Computed values

| formula | symmetry | system | functional | remark | result |
|---|---|---|---|---|---|
| Al | Fm-3m | pair of substitutional titanium (replacing aluminum) and interstitial hydrogen atoms, supercell of 108 sites, pair distance 1.79 Å, 4 shared host neighbours, H with 5 neighbouring Al | PBEsol on rescaled r2SCAN geometries | not checked against measurements; takes r2SCAN's k-mesh correction, which is too large for this functional | binding energy Eb (positive values indicate an attractive interaction) 0.322 eV |
| pristine W(110) | - | bis(cyclopentadienyl)dimethylhafnium adsorbed on a full inhibitor layer of bis(dimethylamino)dimethylsilane (bound by SiMe2(NMe2)2 → SiC4H12N* + C2H6N*; 1.3 per nm²), less one molecule per cell,, 1.48 nm² surface unit cell | transition-state theory on r2SCAN+rVV10 | not checked against measurements; with estimated vibrations | Arrhenius Ea for molecular desorption at 250 °C 2.07 eV; log10 of the attempt frequency for molecular desorption in s⁻¹ at 250 °C 20.3; log10 k_des (k_des in s⁻¹) for desorption of the intact molecule at 150 °C -4.3; log10 k_des (k_des in s⁻¹) for desorption of the intact molecule at 250 °C 0.4; log10 k_des (k_des in s⁻¹) for desorption of the intact molecule at 350 °C 3.6 |
| ferroelectric LiNbO3 | R3c | point defect Ta(Li) | r2SCAN | the spin is unsure | number of unpaired electrons in the +4 charge state 0.0; number of unpaired electrons in the +3 charge state 1; number of unpaired electrons in the +2 charge state 0.0 |
| CH3CH2CHC adsorbed on Al-terminated γ-TiAl(110) | - | - | RPBE//rev-vdW-DF2 | the same calculation in rev-vdW-DF2 missed its lab check | formation energy with CH4(g) and H2(g) as reference states 4.29 eV |
| substrate-free HfO2 film with a thickness of 6 cation layers, cut parallel to the (001) plane of the polar Pca21 crystal | - | 1×2 slab, polar c axis, OH⁻ and H⁺ adsorbed on the positive and negative faces respectively (2 each), 2 Sc-for-Hf substitution and 1 O vacancy, counts per 52 Å² cell, dopants mid-slab | PBEsol on r2SCAN+rVV10 geometries | not checked against measurements | solution energy (taking up bixbyite Sc2O3 and giving off monoclinic HfO2) 0.029 eV per Sc |
| an isolated pair of neutral Nb and Cd atoms | - | lowest electronic state found, head-on collision, by centre-of-mass energy | scalar-relativistic ωB97M-V | not checked against measurements | minimum approach distance at an energy of 1 eV 2.285 Å; minimum approach distance at an energy of 3 eV 2.071 Å; minimum approach distance at an energy of 10 eV 1.780 Å; minimum approach distance at an energy of 30 eV 1.490 Å; minimum approach distance at an energy of 100 eV 1.181 Å; minimum approach distance at an energy of 300 eV 0.929 Å |
| Si0.5Ge0.5(100)-2×1 surface with one chlorine atom bonded to each end of every dimer | - | methylsilane adsorbed, 1.22 nm² surface unit cell | r2SCAN+rVV10 | one random arrangement of the alloy | closest Si···Cl contact, Si of the molecule to Cl of the surface 3.70 Å |
| 4H-CSi | P63mc | point defect Cl(i), most stable configuration on the diffusion path | HSE06 | not checked against measurements | algebraically smallest eigenvalue of Pij, the elastic dipole tensor, in the +1 charge state with EF at the valence-band edge (positive if the crystal expands) 11.5 eV; median eigenvalue of Pij for q = +1 and EF = Ev (positive = lattice expansion) 16.5 eV; elastic dipole tensor, max. principal value (q = +1, EF at VBM, > 0 for expansion) 43.2 eV |
| interstitial O in amorphous In2O3 | - | at a site where it rests at charge 0 as a peroxide ion, with O bonded to In at 2.23 Å, In at 2.31 Å, In at 2.49 Å, and O bonded to In at 2.16 Å, In at 2.43 Å | r2SCAN | a learned potential made the glass; not checked against measurements, and a related check on crystals missed; one site in one model | (0/2−) charge transition level above the VBM 0.74 eV |
| hydroxylated m-ZrO2(-111) at a bridging OH coverage of 4.5 nm⁻² | - | O atom (bonded to C, and to Zr of the surface; accepting an H bond from O) of intact adsorbed HCOOH, θ = 0.75 nm⁻² | r2SCAN+rVV10 | at best metastable, as a reacted form is lower; a bond of the surface opens | O–C bond length 1.34 Å; O(adsorbate)-Zr(surface) bond distance 2.13 Å; H-bond distance as acceptor, measured to the H on the donor O 1.92 Å; z coordinate relative to the highest non-hydrogen atom of the slab without adsorbate 0.7 Å |
| unsupported 5-cation-layer Hf0.5Zr0.5O2 (-111) slab cleaved from the monoclinic P21/c phase | - | alternating Hf and Zr planes, 1 NH3 adsorbed per 44 Å² cell on each surface | LDA on r2SCAN+rVV10 geometries | not checked against measurements; sensitive to the arrangement of H | magnitude of the vacuum-level offset between the two faces 0.00 eV |
| a-InGaO (In:Ga = 1:1) | - | O atom (bonded to 3 In and 1 Ga; 2.54 Å from the defect) at an O vacancy holding one H (charge +1; as H on metal; the missing O was bonded to 1 In and 3 Ga; nearest metals Ga at 1.8 Å, In at 2.0 Å, Ga at 2.5 Å, Ga at 2.7 Å and Ga at 3.0 Å) | LAK on r2SCAN geometries | such values missed their lab check; a learned potential made the glass | ¹⁷O C_Q -2.46 MHz |
| wurtzite-type GaN with beryllium substituted on 4.17% and titanium on 4.17% of the cation sites | - | unstressed, disorder represented by a single Ga44Be2Ti2N48 quasirandom cell | r2SCAN+rVV10 | not checked against measurements | static dielectric tensor component ε11 = ε22 at constant strain (3 ∥ c) 9.94; static dielectric constant along c at fixed strain 11.16 |
| amorphous In-Ga-Zn-O (In:Ga:Zn = 3:1:1) | - | O atom (of a hydroxyl; neighbours In at 2.07 Å (which has 5 O), In at 2.26 Å (7 O); H at 0.983 Å; 0.98 Å from the defect) at interstitial H (charge -1; as a hydroxyl; nearest metals In at 2.4 Å, In at 2.5 Å, In at 2.9 Å, Ga at 2.9 Å and Ga at 3.3 Å) | r2SCAN | such values missed their lab check; a learned potential made the glass; metals trap two of the electrons, and in HSE06 such forms are almost never as stable as charge +1 | ¹⁷O C_Q 6.35 MHz; electric-field-gradient (EFG) asymmetry η 0.69 |
| dissociative ionization of gaseous C2F3I to CFI⁺ + CF2 + 2e⁻ by electron impact | - | parent molecule: trifluoroiodoethylene | B2GP-PLYP-D3(BJ)//ωB97X-D3(BJ) | this method's mean absolute error is over its lab check's limit | thermochemical reaction threshold ΔE(0 K) 13.02 eV |
| bond-breaking step that turns adsorbed CH2NCHC into adsorbed CHNCHC plus hydrogen adatom on Co/Si-terminated CoSi(100) | - | - | rev-vdW-DF2 | - | transition-state C–H bond length for the bond being broken 1.61 Å; modulus of the imaginary harmonic frequency of the transition structure on a rigid slab 748 cm^-1; net Bader charge of the adsorbate at the transition state -2.20 e; E_ZPE(TS) − E_ZPE(IS) -0.16 eV |
| amorphous InGaZnO4 (cooled at 270 K/ps) | - | In atom (bonded to 5 O; to 6 O without the defect; 2.36 Å from the defect) at an O vacancy (charge 0; the missing O was bonded to 1 In, 1 Ga and 1 Zn; nearest metals Zn at 1.3 Å, Ga at 2.0 Å, In at 2.4 Å, Ga at 3.2 Å and Ga at 3.5 Å) | r2SCAN | such values missed their lab check, which had only other elements; a learned potential made the glass | C_Q(¹¹⁵In) 214 MHz; electric-field-gradient (EFG) asymmetry η 0.24 |
| gaseous TeEtF⁻ | - | doublet, anion of: ethylfluorotellurium | ωB97X-D3(BJ) | - | q_Hirshfeld(Te) -0.28 e; ethyl group Hirshfeld charge q(Et) -0.23 e; q_Hirshfeld(F) -0.49 e; Te Hirshfeld spin population 0.76; Hirshfeld spin density on the ethyl group 0.05; F Hirshfeld spin population 0.18 |
| the second transition state in the aqueous cleavage of the Si-O bond of Si(CH(CH3)2)(OH)2-OSiH3 (a cluster model of a low-k film or a silane's monolayer) by acid hydrolysis with H3O⁺ | - | 3 further explicit waters, etchant at 1 mol/L, associative path; at this point: Si-O breaks and H transfer | B3LYP-D4/C-PCM | - | Si–O_LG distance (LG: leaving group) 2.121 Å; imaginary frequency (absolute value) 496 cm^-1 |
| pristine Mo(110) | - | reaction [C5H14NSi]* + GaMe3 → Me* + [C5H14NSi]GaMe2* (GaMe3 = trimethylgallium) at a full inhibitor layer of (dimethylamino)trimethylsilane (bound by SiMe3(NMe2) → SiC5H14N* + ½ H2; 2.0 per nm²), in-plane cell area 1.54 nm², pressure of the gas 10 Pa | transition-state theory on r2SCAN+rVV10 | not checked against measurements; from a constrained structure, not a true saddle; with estimated vibrations | log10 of the first-order pre-exponential factor for reaction of the adsorbed species in s⁻¹ at 250 °C 10.9; lg(k/s⁻¹) for the reaction starting from the adsorbed state, 250 °C 4.0 |
| a-SiO2 (4.1 OH/nm²) | - | H2 adsorbed on a full inhibitor layer of (dimethylamino)trimethylsilane (bound by SiMe3(NMe2) + H* → SiC3H9* + C2H7N; 2.8 per nm²), in-plane cell area 1.45 nm², pressure of the gas 10 Pa | transition-state theory on ωB97M-V//r2SCAN+rVV10 | r2SCAN+rVV10 missed its lab check on layers' densities and losses; one patch of a glass that a learned potential made; the slab has a lower form | log10 θ_mol,eq (fractional, non-reactive) at 250 °C -6.4 |
| Ru | P63/mmc | uniaxial tension along [0001] superimposed on a constant hydrostatic tensile stress of 2 GPa, other stress components relaxed, stress and strain relative to the hydrostatic state | r2SCAN | past the first instability in r2SCAN | volume change at 22.5% tensile strain 13.9 % |
| a-TiO2 (4.1 OH/nm²) | - | reaction [C2H3O2]* + Hf(NMe2)4 → NMe2* + [C2H3O2]Hf(NMe2)3* (Hf(NMe2)4 = tetrakis(dimethylamido)hafnium) at a full inhibitor layer of acetic acid (bound by AcOH + OH* → C2H3O2* + H2O; 4.1 per nm²), in-plane cell area 1.46 nm², pressure of the gas 10 Pa | transition-state theory on rev-vdW-DF2//r2SCAN+rVV10 | not checked against measurements; a higher saddle may lie on the way; an unconfirmed saddle; in the adsorbed product the ligand only bridges to the surface; one patch of a glass that a learned potential made; with estimated vibrations | lg(k_rev/s⁻¹), T = 250 °C 9.5 |
| H2* → 2 H* on acac-precovered Rh(111) (1.3 acac/nm²) | - | 1.57 nm² cell, acac: acetylacetonate | RPBE//rev-vdW-DF2 | it may split as it lands | activation barrier relative to the adsorbed reactant 0.03 eV |